Simulation summary

According to LDA, a nanosheet of HfTiSe₂Te₂ (Cm, no. 8) (thickness 1 layer) has a WF of 5.27 eV.

According to r²SCAN, the (100) surface of Cr5NiS8 (P-1) (10.1 Å film) (remark: not the ground state; doubtful) has a WF of 4.80 eV.

According to GGA-PBEsol, La₆IrSn₂(101̄0) surface (P6̄2m, no. 189) (film thickness 14.7 Å) has a WF of 2.67 eV.

According to HSE, the (010) surface of MoNiB2 (P21/m) (6.0 Å film) has a WF of 5.05 eV.

According to HSE, the (101) surface of Ta5Rh4Pt (P4/mmm) (5.6 Å film) has a WF of 4.23 eV.

According to r²SCAN, a slab cut parallel to the (112̄0) plane of BaAuSn (about 12 Å thick, with germanium in place of the outermost tin) has a WF of 3.25 eV.

At the v2-sregTM level, MgZr₂Rh(110) surface (P4mm, no. 99) (film thickness 4.6 Å) shows a WF of 3.70 eV.

At the r²SCAN level, Ti₃Cr₂N₅(001) surface (Immm, no. 71) (film thickness 14.6 Å) shows a WF of 3.36 eV.

At the GGA-PBEsol level, Zr₂Fe₃Si(101̄0) surface (P6₃/mmc, no. 194) (film thickness 8.5 Å) shows a WF of 3.84 eV.

At the HSE level, GdGa₂(112̄0) surface (P6/mmm, no. 191) (film thickness 6.3 Å) shows a WF of 4.25 eV.

According to r²SCAN, Mn₂Fe₃Al₃(010) surface (Immm, no. 71) (film thickness 7.9 Å) (remark: doubtful) has a WF of 4.73 eV.

At the r2SCAN+D3(BJ)-ATM level, NbRhAl₂(110) surface (P4/mmm, no. 123) (film thickness 10.4 Å) shows a WF of 4.44 eV.